Computed values

Q: What does r²SCAN+rVV10 give for the reaction Hf(NMe2)4 → Hf(NMe2)3* + NMe2* (Hf(NMe2)4 = tetrakis(dimethylamido)hafnium) at a full inhibitor layer of thiophene (bound by thiophene → C4H3S* + ½ H2; 4.7 per nm²), less one molecule per cell, on bare Cu(111) (1.48 nm² cell) (remark: a surface atom is drawn up, over an unknown barrier; an unconfirmed saddle; the inhibitors move aside, over an unknown barrier)?
A: The net Bader charge of the reacting Cu atom at the TS is 0.47 e, the net Bader charge of the reacting Hf atom at the TS is 2.36 e and the net Bader charge of the reacting N atom at the TS is -1.17 e.